Calculated properties

Within transition-state theory on ωB97M(2)//PBE0-D3(BJ), the gas-phase reaction Sn(OMe)4 + H2O → Sn(OH)(OMe)3 + MeOH (remark: not checked against measurements; the saddle lies below the separated products; the reactants first form a complex; the barrier from the reactants' complex may be much higher) is found to have a common logarithm of the pseudo-unimolecular rate constant in s⁻¹ at 200 °C with the co-reactant at 100 Pa of 3.1, a common logarithm of the pseudo-unimolecular rate constant in s⁻¹ at 300 °C with the co-reactant at 100 Pa of 2.9 and a common logarithm of the pseudo-unimolecular rate constant in s⁻¹ at 400 °C with the co-reactant at 100 Pa of 2.9.
Within transition-state theory on ωB97M-V//PBE0-D3(BJ), the gas-phase reaction Mo(Me-amd)3 + H2 → MoH(Me-amd)2 + HMe-amd (Me-amd: N,N'-dimethylacetamidinato) (remark: not checked against measurements; oxidative addition wasn't searched) is found to have a common logarithm of the pseudo-unimolecular rate constant in s⁻¹ at 200 °C with the co-reactant at 100 Pa of -14.0, a common logarithm of the pseudo-unimolecular rate constant in s⁻¹ at 300 °C with the co-reactant at 100 Pa of -11.0 and a common logarithm of the pseudo-unimolecular rate constant in s⁻¹ at 400 °C with the co-reactant at 100 Pa of -8.9.
the gas-phase reaction ScCp3 + H2O → ScCp2(OH) + CpH was studied in transition-state theory on r²SCAN-D4//PBE0-D3(BJ) (remark: not checked against measurements; the reactants first form a complex; the barrier from the reactants' complex may be much higher), where its common logarithm of the pseudo-unimolecular rate constant in s⁻¹ at 200 °C with the co-reactant at 100 Pa equals 6.5, its common logarithm of the pseudo-unimolecular rate constant in s⁻¹ at 300 °C with the co-reactant at 100 Pa equals 5.8 and its common logarithm of the pseudo-unimolecular rate constant in s⁻¹ at 400 °C with the co-reactant at 100 Pa equals 5.4.
Within transition-state theory on r²SCAN-D4//PBE0-D3(BJ), the gas-phase reaction Zr(NEt2)4 + H2O → Zr(NEt2)3(OH) + HNEt2 (remark: not checked against measurements; the reactants first form a complex; the barrier from the reactants' complex may be much higher) is found to have a common logarithm of the pseudo-unimolecular rate constant in s⁻¹ at 200 °C with the co-reactant at 100 Pa of 3.5, a common logarithm of the pseudo-unimolecular rate constant in s⁻¹ at 300 °C with the co-reactant at 100 Pa of 3.1 and a common logarithm of the pseudo-unimolecular rate constant in s⁻¹ at 400 °C with the co-reactant at 100 Pa of 2.9.
the gas-phase reaction Sb(NMe2)3 + NH3 → Sb(NH2)(NMe2)2 + HNMe2 was studied in transition-state theory on CCSD(T)//PBE0-D3(BJ) (remark: not checked against measurements; the barrier from the reactants' complex may be much higher), where its common logarithm of the pseudo-unimolecular rate constant in s⁻¹ at 200 °C with the co-reactant at 100 Pa equals -6.5, its common logarithm of the pseudo-unimolecular rate constant in s⁻¹ at 300 °C with the co-reactant at 100 Pa equals -4.9 and its common logarithm of the pseudo-unimolecular rate constant in s⁻¹ at 400 °C with the co-reactant at 100 Pa equals -3.8.
Within transition-state theory on ωB97M-V//PBE0-D3(BJ), the gas-phase reaction Ti(C5Me5)(OMe)3 + H2 → TiH(OMe)3 + C5Me5H (remark: not checked against measurements) is found to have a common logarithm of the pseudo-unimolecular rate constant in s⁻¹ at 200 °C with the co-reactant at 100 Pa of -21.1, a common logarithm of the pseudo-unimolecular rate constant in s⁻¹ at 300 °C with the co-reactant at 100 Pa of -16.9 and a common logarithm of the pseudo-unimolecular rate constant in s⁻¹ at 400 °C with the co-reactant at 100 Pa of -13.9.
Within transition-state theory on CCSD(T)//PBE0-D3(BJ), the gas-phase reaction B(NEtMe)3 + H2S → B(NEtMe)2(SH) + HNEtMe (remark: not checked against measurements; the barrier from the reactants' complex may be much higher) is found to have a common logarithm of the pseudo-unimolecular rate constant in s⁻¹ at 200 °C with the co-reactant at 100 Pa of -6.4, a common logarithm of the pseudo-unimolecular rate constant in s⁻¹ at 300 °C with the co-reactant at 100 Pa of -4.9 and a common logarithm of the pseudo-unimolecular rate constant in s⁻¹ at 400 °C with the co-reactant at 100 Pa of -3.8.
Within transition-state theory on ωB97M-V//PBE0-D3(BJ), the gas-phase reaction InEt3 + H2O → InEt2(OH) + C2H6 (remark: not checked against measurements; the barrier from the reactants' complex may be much higher) is found to have a common logarithm of the pseudo-unimolecular rate constant in s⁻¹ at 200 °C with the co-reactant at 100 Pa of -1.7, a common logarithm of the pseudo-unimolecular rate constant in s⁻¹ at 300 °C with the co-reactant at 100 Pa of -1.0 and a common logarithm of the pseudo-unimolecular rate constant in s⁻¹ at 400 °C with the co-reactant at 100 Pa of -0.5.
the gas-phase reaction Ru(dmpd)2 + H2 → Ru(dmpd)H + Hdmpd (dmpd: 2,4-dimethylpentadienyl) was studied in transition-state theory on ωB97M(2)//PBE0-D3(BJ) (remark: not checked against measurements; the saddle lies below the separated products; far from the other functionals; oxidative addition wasn't searched), where its common logarithm of the pseudo-unimolecular rate constant in s⁻¹ at 200 °C with the co-reactant at 100 Pa equals -16.3, its common logarithm of the pseudo-unimolecular rate constant in s⁻¹ at 300 °C with the co-reactant at 100 Pa equals -11.4 and its common logarithm of the pseudo-unimolecular rate constant in s⁻¹ at 400 °C with the co-reactant at 100 Pa equals -7.9.
the gas-phase reaction ZnMe2 + HF → ZnMeF + CH4 was studied in transition-state theory on CCSD(T)//PBE0-D3(BJ) (remark: not checked against measurements; the barrier from the reactants' complex may be much higher), where its common logarithm of the pseudo-unimolecular rate constant in s⁻¹ at 200 °C with the co-reactant at 100 Pa equals -0.7, its common logarithm of the pseudo-unimolecular rate constant in s⁻¹ at 300 °C with the co-reactant at 100 Pa equals 0.1 and its common logarithm of the pseudo-unimolecular rate constant in s⁻¹ at 400 °C with the co-reactant at 100 Pa equals 0.7.
the gas-phase reaction MoCpEt(CO)3 + NH3 → MoCp(NH2)(CO)3 + C2H6 was studied in transition-state theory on ωB97M-V//PBE0-D3(BJ) (remark: not checked against measurements; the barrier from the reactants' complex may be much higher), where its common logarithm of the pseudo-unimolecular rate constant in s⁻¹ at 200 °C with the co-reactant at 100 Pa equals -22.6, its common logarithm of the pseudo-unimolecular rate constant in s⁻¹ at 300 °C with the co-reactant at 100 Pa equals -18.1 and its common logarithm of the pseudo-unimolecular rate constant in s⁻¹ at 400 °C with the co-reactant at 100 Pa equals -15.0.
the gas-phase reaction GeEt4 + HF → GeEt3F + C2H6 was studied in transition-state theory on ωB97M(2)//PBE0-D3(BJ) (remark: not checked against measurements; the barrier from the reactants' complex may be much higher), where its common logarithm of the pseudo-unimolecular rate constant in s⁻¹ at 200 °C with the co-reactant at 100 Pa equals -13.4, its common logarithm of the pseudo-unimolecular rate constant in s⁻¹ at 300 °C with the co-reactant at 100 Pa equals -10.5 and its common logarithm of the pseudo-unimolecular rate constant in s⁻¹ at 400 °C with the co-reactant at 100 Pa equals -8.4.
Within transition-state theory on ωB97M-V//PBE0-D3(BJ), the gas-phase reaction HfBr4 + NH3 → HfBr3(NH2) + HBr (remark: not checked against measurements; the barrier from the reactants' complex may be much higher) is found to have a common logarithm of the pseudo-unimolecular rate constant in s⁻¹ at 200 °C with the co-reactant at 100 Pa of -5.0, a common logarithm of the pseudo-unimolecular rate constant in s⁻¹ at 300 °C with the co-reactant at 100 Pa of -3.5 and a common logarithm of the pseudo-unimolecular rate constant in s⁻¹ at 400 °C with the co-reactant at 100 Pa of -2.5.
the gas-phase reaction Zr(OMe)4 + H2O → Zr(OH)(OMe)3 + MeOH was studied in transition-state theory on ωB97M-V//PBE0-D3(BJ) (remark: not checked against measurements; the saddle lies below the separated products; the reactants first form a complex; the barrier from the reactants' complex may be much higher), where its common logarithm of the pseudo-unimolecular rate constant in s⁻¹ at 200 °C with the co-reactant at 100 Pa equals 3.5, its common logarithm of the pseudo-unimolecular rate constant in s⁻¹ at 300 °C with the co-reactant at 100 Pa equals 3.5 and its common logarithm of the pseudo-unimolecular rate constant in s⁻¹ at 400 °C with the co-reactant at 100 Pa equals 3.5.
the gas-phase reaction MoOBr4 + SiH4 → Mo(O)HBr3 + SiH3Br was studied in transition-state theory on PBE0-D3(BJ) (remark: not checked against measurements), where its common logarithm of the pseudo-unimolecular rate constant in s⁻¹ at 200 °C with the co-reactant at 100 Pa equals -5.6, its common logarithm of the pseudo-unimolecular rate constant in s⁻¹ at 300 °C with the co-reactant at 100 Pa equals -4.2 and its common logarithm of the pseudo-unimolecular rate constant in s⁻¹ at 400 °C with the co-reactant at 100 Pa equals -3.1.
Within transition-state theory on ωB97M-V//PBE0-D3(BJ), the gas-phase reaction RhF3 + H2 → RhHF2 + HF (remark: not checked against measurements; unsure, as CCSD(T) disagrees; oxidative addition wasn't searched) is found to have a common logarithm of the pseudo-unimolecular rate constant in s⁻¹ at 200 °C with the co-reactant at 100 Pa of 0.8, a common logarithm of the pseudo-unimolecular rate constant in s⁻¹ at 300 °C with the co-reactant at 100 Pa of 1.3 and a common logarithm of the pseudo-unimolecular rate constant in s⁻¹ at 400 °C with the co-reactant at 100 Pa of 1.7.